Calculated properties

MACE-MPA-0 (machine-learned potential) predicts that CuHg2InTeS3 (space group P1, No. 1) (using the CuHg2GaTeS3 cell parameters) (remark: without LO-TO splitting) has an ω_max(Γ) of 300 cm-1.
r²SCAN gives VInSbF6 (space group P3) (-1% biaxial strain in the (0001) plane) a magnetic moment per atom of 0.3 μ_B/atom.
MS2 gives ScAu5 (space group P4/mmm) an average volume per atom of 18 A^3/atom.
GGA-PBEsol gives NbRh2Zn (space group I4/mmm, No. 139) an average volume per atom of 14 A^3/atom.
r2SCAN+D3(BJ) gives TiPtS2Se2 (space group P-3m1, No. 164) (at a pressure of 6 GPa) a lattice parameter a of 3.492 Å, a c lattice constant of 10.28 Å, a density ρ of 7.111 g cm⁻³, an average nearest-neighbor distance of 2.440 Å, a minimum distance from Se to its nearest neighbors of 2.518 Å and a maximum first-shell bond length around selenium of 2.518 Å.
PBE0+SOC predicts that Fr3HBrCl (space group C2/m, No. 12) has a calculated band gap of 4.2 eV.
r²SCAN gives SrCaIr2Fe2Si4 (space group C222, No. 21) an average volume per atom of 17 A^3/atom.
vdW-DF-cx predicts that Ga3Al2As4Sb (space group R3m, No. 160) (remark: doubtful: it includes the strain energy of another functional's geometry) has a ΔH_f of -0.3 eV/atom.
optPBE-vdW predicts that Ca3PbF8 (space group Pm-3m, No. 221) has an average volume per atom of 15 A^3/atom.
r²SCAN predicts that Ir7Rh2 (space group P-31m) has a lattice parameter a of 4.697 Å, a c lattice constant of 6.638 Å, a density ρ of 20.31 g cm⁻³ and an average nearest-neighbor distance of 2.703 Å.
GGA-PBEsol predicts that AuAg2In (space group I4/mmm, No. 139) has an average DOS within approximately ±0.2 eV of the Fermi level of 0.300 states/eV per atom, a Fermi velocity averaged over the Fermi surface of 11.40 10⁵ m/s, a G_Hill of 26.94 GPa, a Young's modulus E in the Hill approximation of 74.99 GPa, a C11 of 135.8 GPa and a C12 of 114.9 GPa.
HSE predicts that ordered Cd0.75Zn0.25Se (space group Amm2, No. 38) has a calculated band gap of 1.5 eV.
GGA-PBEsol gives TaIrSi (space group F-43m, No. 216) a CBM effective mass of 0.24 m0.
r²SCAN predicts that TaW4 (space group R-3m, No. 166) ((11-20) biaxial strain, ε = +2%) has a lattice parameter a of 4.560 Å, a c lattice constant of 14.10 Å, a density ρ of 18.33 g cm⁻³, an average nearest-neighbor distance of 2.738 Å, a minimum distance from Ta to its nearest neighbors of 2.757 Å and a maximum first-shell bond length around tantalum of 2.846 Å.
r²SCAN gives GaNbO4 (space group C2/m) an avg. NN distance at the Ga site (6 neighbors) of 1.991 Å.
r²SCAN gives Al2TaC3 (space group P-3m1) (-1% biaxial strain in the (10-10) plane) an average DOS within approximately ±0.2 eV of the Fermi level of 0.280 states/eV per atom, a strain-induced change in total energy of 3.056 meV per atom and a mean biaxial stress (tension positive) of -4.923 GPa.
r²SCAN predicts that Rb2ZrClI3Br2 (space group Cm, No. 8) has a min. optical phonon freq. at Γ (imag. as negative) of 16.65 cm-1, a mean electronic dielectric constant ε_∞ of 3.455 and a zero-frequency electronic refractive index (directional average) of 1.859.
r²SCAN predicts that Ba2LaZrO6 (space group C2/m, No. 12) (remark: without LO-TO splitting) has an ω_max(Γ) of 679 cm-1.
r²SCAN predicts that Ta5W (space group Cmmm, No. 65) has a λ_ep of 0.774 and an electron mean free path at 300 K of 4.165 nm.
PET-MAD-S 1.6 (machine-learned potential) gives MgHfIrAl (space group F-43m, No. 216) a v_L (polycrystal) of 4.531 km/s, an isotropic aggregate V_S of 2.362 km/s and a Debye temperature from elastic constants of 309.5 K.
r²SCAN gives Mn2CoAl (space group F-43m) a lattice parameter a of 5.906 Å, a density ρ of 6.311 g cm⁻³, an average nearest-neighbor distance of 2.558 Å, a minimum distance from Co to its nearest neighbors of 2.558 Å and a maximum first-shell bond length around cobalt of 2.558 Å. Experiment gives Mn2CoAl (F-43m) a = 5.839 Å (inverse Heusler, arc-melted).
HSE gives CaO2 (calcium dioxide) (space group Immm, No. 71) a lattice parameter a of 3.971 Å, a unit cell dimension b of 4.211 Å, a c lattice constant of 4.578 Å, a density ρ of 3.126 g cm⁻³ and an average nearest-neighbor distance of 1.779 Å. In experiments on CaO2 (I4/mmm), the density is 3.23 g/cm³.
HISS+SOC gives Pt6InSi (space group P4/mmm, No. 123) a calculated band gap of 0.0 eV.
GGA-PBEsol predicts that ScTl2InCl6 (space group R3, No. 146) (+3% [1-100] uniaxial strain) has a static relative permittivity of 15.